First-principles data

amorphous SiO2 with 4.1 OH per 100 Å² of surface, reaction OH* + EtSH → SEt* + H2O (EtSH = ethanethiol), in-plane cell area 1.45 nm², pressure of the gas 10 Pa
functional: transition-state theory on rev-vdW-DF2//r2SCAN+rVV10
remark: this method missed its lab check on sticking probabilities; one patch of a glass that a learned potential made; the slab has a lower form
log10 of net reaction events per site per second at 150 °C, disregarding competing reactions: -13.0
log10 of net reaction events per site per second at 250 °C, disregarding competing reactions: -10.6
log10 of net reaction events per site per second at 350 °C, disregarding competing reactions: -9.0
log10 of net reaction events per site per second at 450 °C, disregarding competing reactions: -7.8

bare Ru(0001) slab, reaction HfCl4 → HfCl3* + Cl* at a full inhibitor layer of methanethiol (bound by MeSH → CH3S* + ½ H2; 6.3 per nm²), less one molecule per cell,, in-plane cell area 1.57 nm², pressure of the gas 10 Pa
functional: transition-state theory on optB88-vdW//r2SCAN+rVV10
remark: not checked against measurements; an unconfirmed saddle; the inhibitors move aside, over an unknown barrier; the product can fall back, so it assumes a further step that takes 1 s; with estimated vibrations
log10 of net reaction events per site per second at 150 °C, disregarding competing reactions: -2.0
log10 of net reaction events per site per second at 250 °C, disregarding competing reactions: -1.6
log10 of net reaction events per site per second at 350 °C, disregarding competing reactions: -2.6